First-principles data

* orthorhombic Ba1 K2 P4 (#63), non-spin-polarized: r²SCAN E$_{f}$ -0.62 eV atom⁻¹
* cubic Ag1 Hg2 Lu1 (#225): r²SCAN theoretical density 13.49 g/cm^3, E$_{coh}$ per atom 2.33 eV atom⁻¹, density of states at the Fermi level 0.423 per eV per atom
* hexagonal B2 Sn1 Ti2 (#187): r²SCAN volume 12.8 Å^3/atom
* hexagonal As2 K1 Ti1 (#194): r²SCAN net spin moment 0.00 μB/atom